Simulation summary

According to r²SCAN, Zr3PbO4F6 (space group Fm-3m) (at 600 K) has a phonon frequency below which 50% of the heat is carried for a grain size of 100 nm of 114 cm⁻¹ and a phonon frequency below which 90% of the heat is carried for a grain size of 100 nm of 300 cm⁻¹. According to r2SCAN+U, TiFeLaCaO6 (space group Pc) (at 300 K) has a phonon frequency below which 50% of the heat is carried for a grain size of 100 nm of 72 cm⁻¹ and a phonon frequency below which 90% of the heat is carried for a grain size of 100 nm of 306 cm⁻¹. According to r2SCAN+U, CaMnSiO4 (space group Pnma) (at 600 K) has a phonon frequency below which 50% of the heat is carried for a grain size of 100 nm of 79 cm⁻¹ and a phonon frequency below which 90% of the heat is carried for a grain size of 100 nm of 398 cm⁻¹. According to r2SCAN+U, LiFe(PO4)(OH) (space group P-1) (at 300 K) has a phonon frequency below which 50% of the heat is carried for a grain size of 100 nm of 95 cm⁻¹ and a phonon frequency below which 90% of the heat is carried for a grain size of 100 nm of 198 cm⁻¹. At the r²SCAN level, Cu3In2P4O16 (space group P21/c) (at 600 K) shows a phonon frequency below which 50% of the heat is carried for a grain size of 100 nm of 54 cm⁻¹ and a phonon frequency below which 90% of the heat is carried for a grain size of 100 nm of 133 cm⁻¹. According to r²SCAN, Lu4Ca3O9 (space group R3) (at 300 K) has a phonon frequency below which 50% of the heat is carried for a grain size of 100 nm of 55 cm⁻¹ and a phonon frequency below which 90% of the heat is carried for a grain size of 100 nm of 140 cm⁻¹. According to r2SCAN+rVV10, CsSmZnTe3 (space group Cmcm) (at 300 K) has a phonon frequency below which 50% of the heat is carried for a grain size of 100 nm of 35 cm⁻¹ and a phonon frequency below which 90% of the heat is carried for a grain size of 100 nm of 93 cm⁻¹. At the r²SCAN level, MnPd3O8 (space group R-3m) (at 600 K) shows a phonon frequency below which 50% of the heat is carried for a grain size of 100 nm of 117 cm⁻¹ and a phonon frequency below which 90% of the heat is carried for a grain size of 100 nm of 267 cm⁻¹. At the r²SCAN level, AlCo2Ta2Sb (space group I-42d) (at 300 K) shows a phonon frequency below which 50% of the heat is carried for a grain size of 100 nm of 87 cm⁻¹ and a phonon frequency below which 90% of the heat is carried for a grain size of 100 nm of 175 cm⁻¹. According to r²SCAN, GaIrFeTi (space group F-43m) (at 600 K) has a phonon frequency below which 50% of the heat is carried for a grain size of 100 nm of 96 cm⁻¹ and a phonon frequency below which 90% of the heat is carried for a grain size of 100 nm of 222 cm⁻¹. At the r²SCAN level, Ga4CO4 (space group Cmc21) (at 300 K) shows a phonon frequency below which 50% of the heat is carried for a grain size of 100 nm of 86 cm⁻¹ and a phonon frequency below which 90% of the heat is carried for a grain size of 100 nm of 208 cm⁻¹. According to r²SCAN, Ga2P3O9F3 (space group P63/m) (at 300 K) has a phonon frequency below which 50% of the heat is carried for a grain size of 100 nm of 51 cm⁻¹ and a phonon frequency below which 90% of the heat is carried for a grain size of 100 nm of 256 cm⁻¹. At the r2SCAN+U level, SrCoAs2O7 (space group P21/c) (at 600 K) shows a phonon frequency below which 50% of the heat is carried for a grain size of 100 nm of 52 cm⁻¹ and a phonon frequency below which 90% of the heat is carried for a grain size of 100 nm of 158 cm⁻¹. According to r2SCAN+U, CrAgO2 (space group P2/c) (at 300 K) has a phonon frequency below which 50% of the heat is carried for a grain size of 100 nm of 157 cm⁻¹ and a phonon frequency below which 90% of the heat is carried for a grain size of 100 nm of 315 cm⁻¹. According to r²SCAN, ZrK2F6 (space group C2/c) (at 300 K) has a phonon frequency below which 50% of the heat is carried for a grain size of 100 nm of 65 cm⁻¹ and a phonon frequency below which 90% of the heat is carried for a grain size of 100 nm of 439 cm⁻¹. According to r2SCAN+U, Ba3Fe2WO9 (space group P-3m1) (at 300 K) has a phonon frequency below which 50% of the heat is carried for a grain size of 100 nm of 80 cm⁻¹ and a phonon frequency below which 90% of the heat is carried for a grain size of 100 nm of 313 cm⁻¹. According to r2SCAN+U, Mo2MgO5 (space group Cmcm) (at 300 K) has a phonon frequency below which 50% of the heat is carried for a grain size of 100 nm of 96 cm⁻¹ and a phonon frequency below which 90% of the heat is carried for a grain size of 100 nm of 437 cm⁻¹. According to r²SCAN, SrMg3(P2O7)2 (space group P21/c) (at 300 K) has a phonon frequency below which 50% of the heat is carried for a grain size of 100 nm of 76 cm⁻¹ and a phonon frequency below which 90% of the heat is carried for a grain size of 100 nm of 227 cm⁻¹. According to r2SCAN+U+rVV10, PdMn2O6 (space group C2/m) (at 600 K) has a phonon frequency below which 50% of the heat is carried for a grain size of 100 nm of 156 cm⁻¹ and a phonon frequency below which 90% of the heat is carried for a grain size of 100 nm of 301 cm⁻¹. At the r2SCAN+rVV10 level, SrTe2 (space group I4/mcm) (at 300 K) shows a phonon frequency below which 50% of the heat is carried for a grain size of 100 nm of 49 cm⁻¹ and a phonon frequency below which 90% of the heat is carried for a grain size of 100 nm of 90 cm⁻¹. According to r²SCAN, ZnTeO4 (space group C2/c) (at 300 K) has a phonon frequency below which 50% of the heat is carried for a grain size of 100 nm of 72 cm⁻¹ and a phonon frequency below which 90% of the heat is carried for a grain size of 100 nm of 231 cm⁻¹. According to r2SCAN+rVV10, SrIn2P2 (space group P63/mmc) (at 600 K) has a phonon frequency below which 50% of the heat is carried for a grain size of 100 nm of 63 cm⁻¹ and a phonon frequency below which 90% of the heat is carried for a grain size of 100 nm of 126 cm⁻¹. According to r²SCAN, AlTeO3F (space group P21/c) (at 300 K) has a phonon frequency below which 50% of the heat is carried for a grain size of 100 nm of 88 cm⁻¹ and a phonon frequency below which 90% of the heat is carried for a grain size of 100 nm of 289 cm⁻¹. According to r²SCAN, Dy2OS2 (space group Pnma) (at 300 K) has a phonon frequency below which 50% of the heat is carried for a grain size of 100 nm of 62 cm⁻¹ and a phonon frequency below which 90% of the heat is carried for a grain size of 100 nm of 196 cm⁻¹. According to r²SCAN, MoZnO4 (space group P2/c) (at 600 K) has a phonon frequency below which 50% of the heat is carried for a grain size of 100 nm of 105 cm⁻¹ and a phonon frequency below which 90% of the heat is carried for a grain size of 100 nm of 704 cm⁻¹. According to r²SCAN, SrMg2S3 (space group P-3m1) (at 600 K) has a phonon frequency below which 50% of the heat is carried for a grain size of 100 nm of 101 cm⁻¹ and a phonon frequency below which 90% of the heat is carried for a grain size of 100 nm of 242 cm⁻¹. At the r²SCAN level, AlGa2ScO6 (space group C2/c) (at 300 K) shows a phonon frequency below which 50% of the heat is carried for a grain size of 100 nm of 99 cm⁻¹ and a phonon frequency below which 90% of the heat is carried for a grain size of 100 nm of 280 cm⁻¹. According to r²SCAN, BiLi6KO6 (space group R-3m) (at 600 K) has a phonon frequency below which 50% of the heat is carried for a grain size of 100 nm of 74 cm⁻¹ and a phonon frequency below which 90% of the heat is carried for a grain size of 100 nm of 403 cm⁻¹. At the r²SCAN level, SnBeAg2S4 (space group I-42m) (at 300 K) shows a phonon frequency below which 50% of the heat is carried for a grain size of 100 nm of 67 cm⁻¹ and a phonon frequency below which 90% of the heat is carried for a grain size of 100 nm of 247 cm⁻¹. At the r²SCAN level, CaSr2F6 (space group Immm) (at 300 K) shows a phonon frequency below which 50% of the heat is carried for a grain size of 100 nm of 89 cm⁻¹ and a phonon frequency below which 90% of the heat is carried for a grain size of 100 nm of 245 cm⁻¹. At the r2SCAN+rVV10 level, Mg5BaSb4 (space group P-3m1) (at 300 K) shows a phonon frequency below which 50% of the heat is carried for a grain size of 100 nm of 60 cm⁻¹ and a phonon frequency below which 90% of the heat is carried for a grain size of 100 nm of 117 cm⁻¹. At the r²SCAN level, HoPS4 (space group I41/acd) (at 600 K) shows a phonon frequency below which 50% of the heat is carried for a grain size of 100 nm of 33 cm⁻¹ and a phonon frequency below which 90% of the heat is carried for a grain size of 100 nm of 86 cm⁻¹.